Computed values

Formula & Case & Theory & Remark & Result \\
\hline
intragranular diffusion of Mg in bulk Cu & - & DFT-r2SCAN & this method missed its lab check & E(substitutional Mg) − E(most stable Mg state there) 0.00 eV; energy of substitutional Mg paired with an Cu-site vacancy, relative to the lowest-energy Mg state there 1.02 eV \\
Si vacancy with added 4 H near the interface of Si3N4 on Si(001) & d_int = 1.2 Å (in Si, from interface #1) & DFT-r2SCAN & one site in one model; one charge is only metastable; the same calculation in HSE06 missed its lab check & Fermi energy relative to the Si VBM at which charge states +1 and 0 are equally stable -0.53 eV \\